1. mono-H-terminated Si(111), one H per top-layer Si, etch step (*Si)Ge(OH)3 + HF(g) + H2O(g) → *SiH + GeF(OH)3(g) + H2O(g) (HF breaking the last Ge-Si back bond, with H2O as the proton's relay), 1.15 nm² cell: r²SCAN+rVV10 (remark: this method missed its lab check on barriers) activation energy from the adsorbed state 2.26 eV, TS energy relative to separated reactants 1.06 eV, reverse barrier height referenced to the adsorbed products 1.90 eV
2. aqueous cleavage of the Al-N bond of Al(OH)2(H2O)-NHAl(OH)2(H2O) (a cluster model of AlN) by H2O2 (keeping its O-O bond), 3 further explicit waters, etchant at 1 mol/L, a path on which the metal first binds the new group: ωB97M-V/C-PCM//B3LYP-D4 (remark: this method missed its lab check; includes the metal's uptake of water; the metal may hold too few waters; forms with a further bridge, which can be much lower, were left out) Gibbs energy change ΔG for forming the prereaction complex from the separated reactants at 25 °C -1.3 kJ mol⁻¹, activation free energy from the separated reactants to the first transition state (Al–O bond formation) at 25 °C 12.2 kJ mol⁻¹, ΔG of the first intermediate (bond unbroken, new non-aqua ligand on the metal) vs. separated reactants at 25 °C -0.5 kJ mol⁻¹, ΔG(TS2, 2 H transfers) vs. separated reactants at 25 °C 11.8 kJ mol⁻¹, Gibbs energy of the 2nd intermediate with respect to the infinitely separated reactants at 25 °C (bond retained, new group other than water coordinated to the metal) -0.9 kJ mol⁻¹, TS3 free energy vs. free reactants (H transfer with Al-N bond rupture, 25 °C) 39.6 kJ mol⁻¹
3. the gas-phase ion-pair formation e⁻ + SnF4(NH3) → SnF3(NH3)⁺ + F⁻ + e⁻: PBE0-D3(BJ)//ωB97X-D3(BJ) (remark: not checked against measurements) Eth (thermochemical, 0 K) 9.17 eV
4. out-diffusion of carbon at the stepped (211) surface of iridium, 1.4 C atoms/nm², from its most stable site 2.15 to 4.3 Å deep to that up to 2.15 Å deep: rev-vdW-DF2 overall electronic energy barrier (w/o ZPVE) 1.50 eV, barrier zero-point correction ΔZPE 0 eV, pre-exp. factor (300 °C) 7.1e+12 s⁻¹
5. the bcc Mo(110) / 4 atomic planes of bcc Ta(110) / bcc W(110) junction, listed from the bottom up, strained by up to 2.7%, close-packed rows parallel: r2SCAN (remark: an idealized interface) interlayer distance between the lower Mo and Ta 2.26 Å, shortest Mo-Ta nearest-neighbor distance between the lower Mo slab and the Ta 2.77 Å
6. gas-phase dissociative electron attachment e⁻ + GeF4(NHMe2) → GeF3(NHMe2) + F⁻: PBE0-D3(BJ)//ωB97X-D3(BJ) (remark: not checked against measurements) Eth (thermochemical, 0 K) 1.89 eV
7. structurally rearranged OH-functionalized amorphous SiO2 surface following OH-to-Cl ligand exchange at 2.8 nm⁻², 1.45 nm² cell: r²SCAN+rVV10 (remark: a rebuilt layer, which a real surface needn't reach; from a provisional projection; one patch of a glass that a learned potential made) back-bond strength as mean ICOHP before modification, Si–O bonds that stay intact at surface Si bonding to 1 added Cl -8.85 eV, average Si-O back-bond ICOHP after surface modification (unbroken bonds, surface Si with 1 added Cl) -8.71 eV
8. oxygen vacancy in amorphous In–Ga–Zn–O (In:Ga:Zn = 3:1:2), 168-atom sample no. 5: HSE06 (relaxed in HSE06) (remark: a learned potential made the glass; not checked against measurements; the RPA puts such levels lower in energy) CTL (+2/0) depth from the CBM, most stable site at each charge -0.24 eV
9. Al3Nb (space group I4/mmm), niobium monovacancy, D022 structure: RPBE (remark: the same calculation in r2SCAN missed its lab check on diffusion in compounds; a lower path may exist) migration barrier in the basal plane 4.18 eV, activation energy for diffusion in the basal plane (formation + migration), stoichiometric crystal at 300 °C 5.80 eV
10. zinc-blende GeSi, tin replacing germanium, ordered model, neutral, 1e20 defects/cm³: r²SCAN + T-matrix and Boltzmann transport (remark: this method missed its lab check; the real, disordered material conducts heat much less well) phonon thermal conductivity at 200 K 102 W/m·K, phonon thermal conductivity at 400 K 56.5 W/m·K, phonon thermal conductivity at 600 K 40.6 W/m·K
11. AlH2I adsorbed on Al/Ir-terminated IrAl(110): detailed balance with unit sticking on r²SCAN+rVV10//rev-vdW-DF2 (remark: the same calculation in rev-vdW-DF2 missed its lab check on binding energies; a bond is so stretched that an adsorbate may be little more than its pieces) log10 k_des(200 °C) in s⁻¹ -27.8, log10 k_des(300 °C) in s⁻¹ -20.0, log10 k_des(400 °C) in s⁻¹ -14.6
12. an adlayer of AlF on Al/Ni-terminated NiAl(110), 0.94 nm² cell: RPBE//rev-vdW-DF2 (remark: not checked against measurements; the surface itself rearranges) mean adsorption energy per adsorbate at 12.8 per nm² (negative values mean binding) -1.74 eV
13. the gas-phase dissociative ionization e⁻ + Ta(NEt)H3 → Ta(NEt)H2⁺ + H + 2 e⁻: r²SCAN-D4//ωB97X-D3(BJ) (remark: not checked against measurements) Eth (thermochemical, 0 K) 10.39 eV
14. In-Ga-Zn oxide (amorphous, 1:1:2 metal atomic ratio), O atom (bonded to 2 In, 1 Ga and 1 Zn at 1.90 to 2.25 Å), defect-free, quenched sample 1: LAK on r²SCAN geometries (remark: such values missed their lab check; a learned potential made the glass) ¹⁷O quadrupolar coupling constant C_Q 3.87 MHz
15. the reaction MoH(CO)3* → Mo(CO)3* + H* on Mo(110): optB88-vdW//rev-vdW-DF2 (remark: this method puts whole depositions too far uphill) reaction energy with each species adsorbed separately -0.52 eV
16. non-crystalline In-Ga oxide of metal composition In:Ga = 2:1, Ga atom (with a share of the trapped electrons; neighbours O at 1.90, 1.91 and 1.99 Å; nearest metal In at 2.60 Å; 4.14 Å from the defect) at interstitial H (charge -1; as a hydroxyl; nearest metals In at 2.4 Å, In at 2.5 Å, In at 2.6 Å, Ga at 2.8 Å and In at 3.1 Å): r2SCAN (remark: a learned potential made the glass; the structure isn't a minimum in HSE06; it may ionize in a larger cell; metals trap two of the electrons, and in HSE06 such forms are almost never as stable as charge +1) excess s-electron population in the atomic sphere over that of the same atom in the absence of the defect 0.13
17. gas-phase ion-pair formation e⁻ + dmbd → CH3C(CH2)CCH2⁺ + CH3⁻ + e⁻, parent molecule: 2,3-dimethyl-1,3-butadiene: CCSD(T)//ωB97X-D3(BJ) (remark: not checked against measurements) Eth (thermochemical, 0 K) 11.18 eV
18. bare m-HfO2(-111), band of the rock of CH3 bonded to N (the highest in wavenumber of 3 such; one mode per cell) at the reacting site after the step SiMe3(NMe2) → SiMe3* + NMe2*, 1.3 nm² cell: rev-vdW-DF2 (remark: not checked against measurements; the product may have lower forms) infrared band strength per cell for out-of-plane polarisation 5.5 km/mol
19. amorphous Al2O3 with 7.2 OH per 100 Å² of surface, reaction O-[C3H7Cl2Si]* + MoO2Cl2 → O-MoOCl2(O[C3H7Cl2Si])* at a full inhibitor layer of trichloro(propyl)silane (bound by Si(nPr)Cl3 + H* → SiC3H7Cl2* + HCl; 2.7 per nm²), 1.11 nm² cell, gas at 10 Pa: transition-state theory on ωB97M-V//r²SCAN+rVV10 (remark: not checked against measurements; an unconfirmed saddle; one patch of a glass that a learned potential made; the slab has a lower form; with estimated vibrations) log10[k(400 °C)/s⁻¹] for the adsorbed precursor state reacting 2.9
20. In-Ga-Zn oxide (amorphous, 4:1:1 metal atomic ratio), O atom (bonded to 1 In and 3 Zn; 3.78 Å from the defect) at interstitial H (charge +1; as a hydroxyl; nearest metals Zn at 2.2 Å, Zn at 2.3 Å, In at 2.7 Å, In at 2.7 Å and In at 2.8 Å): r2SCAN (remark: not checked against measurements; a learned potential made the glass; includes a lasting rearrangement of the glass; without the cell's charged background, about 0.2 eV higher per unit of positive charge; with the core hole its sign may differ) initial-state oxygen 1s core-electron binding energy minus its mean value in the film without defects -0.13 eV, initial-state O 1s core-level shift (CLS) from the same atom's binding energy in the pristine structure 0.02 eV
21. SiHCH3(ads) → CH3(ads) + SiH(ads) on TiSi(210) (Si termination, cell axes b < c < a): harmonic transition-state theory on optB88-vdW//rev-vdW-DF2 (remark: the same calculation in rev-vdW-DF2 missed its lab check on barriers) log10 kf(200 °C) in s⁻¹ 0.3, log10 kf(300 °C) in s⁻¹ 2.5, log10 kf(400 °C) in s⁻¹ 4.0, lg(k_rev/s⁻¹) at 300 °C, site-normalised, unit coverages 9.1
22. Mo(CH3C(CH2)(CH3)N)((CH3)3CN) adsorbed on Mo/N-terminated β-Mo2N(001): optB88-vdW//rev-vdW-DF2 (remark: the same calculation in rev-vdW-DF2 missed its lab check; the program warned about an electronic state) formation energy ΔEf with respect to solid molybdenum and gaseous CH4, NH3 and H2 3.41 eV
23. H2O(a) → OH(a) + H(a) on the Rh(111) surface with a preadsorbed chlorine density of 7.0 atoms/nm², 1.01 nm² cell: rev-vdW-DF2 (remark: not checked against measurements) reaction energy with each species adsorbed separately 0.99 eV
24. the gas-phase dissociative ionization e⁻ + RhCp(CO)(NCMe) → RhCp(CO) + MeCN⁺ + 2 e⁻, NCMe: acetonitrile: r²SCAN-D4//ωB97X-D3(BJ) (remark: not checked against measurements; a ground state's spin is unsure) Eth (thermochemical, 0 K) 13.19 eV